fluorinated α-Al2O3(0001), θ(F) = 15.3 nm⁻², ligand transfer F* + SiCl4 → Cl* + SiFCl3, which hands Cl to a top Al atom (originally bonded to 3 O and 3 F; already with 2 Cl in place of as many F), 1.37 nm² surface cell by r2SCAN+rVV10 → chlorine-aluminum distance in the transition-state geometry, for the bond that forms 2.20 angstrom, silicon-fluorine distance in the transition-state geometry, for the bond that forms 1.94 angstrom, r(Si-Cl) at the TS, bond broken 2.44 angstrom, lower bound on the magnitude of the transition-state imaginary frequency 99 cm^-1